Computed values

Q: What does LDA give for substitutional P on the Se site (P_Se) in a sheet of hafnium diselenide (P doping level: 5.56%) (remark: doubtful)?
A: The work function is 5.82 eV.

Task: estimate the PBEsol result for TaNbW2Si8 (010) in Cmm2 (film 4.0 angstroms in thickness).
Answer: work function 4.45 eV

Q: What does LDA give for PtNiGe2 (010) in P21/m (film 7.2 angstroms in thickness)?
A: The work function is 4.80 eV.

Task: estimate the LDA result for CaHfSi2 (010) in Amm2 (film 10.0 angstroms in thickness).
Answer: work function 3.82 eV

Q: What does PBEsol give for a (001) film of FeMoSi2 (about 9 Å thick (on the ordered crystal's own axes), with Ta for the outermost Mo)?
A: The work function is 3.64 eV.

Task: estimate the PBE result for PdSeS (010) in P21/c (film 11.4 angstroms in thickness).
Answer: work function 4.70 eV

Q: What does PBEsol give for the (001) surface of Cu in Fm-3m (10.7 Å film)?
A: The work function is 4.67 eV.
In experiments on it, the work function is 4.6 eV (single crystal, (001) face).

Q: What does LDA give for anti-CdI2-type dititanium oxide (11-20) (film 6.0 angstroms in thickness)?
A: The work function is 3.41 eV.

Q: What does PBEsol give for CoAuGeSi (100) in Pmn21 (film 5.4 angstroms in thickness)?
A: The work function is 4.60 eV.

Task: estimate the PBE result for PtCuAl3 (11-20) in P3m1 (film 8.5 angstroms in thickness).
Answer: work function 4.60 eV

Q: What does PBE give for the (010) surface of HfZrSi2 in Pmc21 (10.6 Å film)?
A: The work function is 3.86 eV.

Q: What does WC give for AuCuSn2 (10-10) in P-3m1 (film 11.0 angstroms in thickness)?
A: The work function is 4.25 eV.

Q: What does PBE give for L12 PtAu3 (111) in Pm-3m (film 7.0 angstroms in thickness)?
A: The work function is 5.37 eV.

Q: What does r²SCAN+D4 give for In substituting for Zn in a sheet of ZnGa2S4 (1 in 4)?
A: The work function is 3.50 eV.

Q: What does PBEsol give for a neutral As vacancy (V_As) in a sheet of GeAsSe (supercell of 24 atoms) (remark: doubtful)?
A: The work function is 4.63 eV.

Q: What does PBEsol give for CuPt-type PtAg (10-10) (film 4.1 angstroms in thickness)?
A: The work function is 5.30 eV.